DFT results

- rutile SnO2 (P42/mnm): DFT (r2SCAN) (remark: without LO-TO splitting) ω_max(Γ) 765 1/cm [experimental value: highest zone-centre phonon = 776 cm⁻¹ (rutile, B2g Raman)]
- PbCdSTe (R3m): PET-OMat-S (machine-learned potential) enthalpy of formation -0.4 eV/atom
- Zn5CdSTe5 (P3m1): PET-MAD-S 1.6 (machine-learned potential) average volume per atom 28 A^3/atom
- NbTaC2 (P-6m2), with the lattice vectors of TaNbN2: PET-MAD-S 1.6 (machine-learned potential) minimum optical phonon frequency ω_min at the Γ point (imaginary modes negative) 122.0 1/cm
- MoWTe4, isolated sheet: optB88-vdW E_vac − E_CBM 3.8 eV
- AlInScN3 (P4mm): PET-OMat-S (machine-learned potential) (remark: without LO-TO splitting) ω_max(Γ) 746 1/cm
- wurtzite zinc sulfide (P63mc), under biaxial strain of -2.4% in the (0001) plane: DFT (PBEsol) minimum optical phonon frequency ω_min at the Γ point (imaginary modes negative) 68.74 1/cm, ⟨ε∞⟩ 6.027 [experimental value: unstrained ZnS (phase not stated): electronic permittivity = 5.2]
- PbAgAs (P42/mmc): optB88-vdW theoretical band gap 0.0 eV
- scandium tantalate (P-4m2), with the lattice vectors of VTaO4: MS2 reciprocal of the direction-averaged inverse hole effective mass 1.074 m_0
- Pb3C2Ge (P3m1): PET-OMat-S (machine-learned potential) K0 53 GPa
- A15 AuZr3, under biaxial strain of -1% in the (110) plane: DFT (r2SCAN) electronic density of states near the Fermi level (within about 0.2 eV) 0.943 states/eV per atom
- zeta-Zn13Cr: DFT (PBEsol) electronic density of states near the Fermi level (within about 0.4 eV) 0.328 states/eV per atom